GGA-PBEsol run on molybdenum (Mo) (#229), palladium atoms randomly occupying molybdenum lattice sites, 3.0 for every 100 atomic sites of the perfect crystal finished: typical distance from Pd to the nearest Pd = 5.29 Å, typical distance from Pd to the nearest Mo = 2.73 Å, typical distance from Mo to the nearest Mo = 2.68 Å
GGA-PBEsol run on cobalt disilicide (CoSi2) (#225), palladium atoms randomly occupying cobalt lattice sites, 36% of Co sites, equivalent to 12.1 per 100 total lattice sites finished: typical distance from Pd to the nearest Pd = 3.83 Å, typical distance from Pd to the nearest Co = 3.82 Å, typical distance from Pd to the nearest Si = 2.43 Å, typical distance from Co to the nearest Co = 3.79 Å, typical distance from Co to the nearest Si = 2.28 Å, typical distance from Si to the nearest Si = 2.58 Å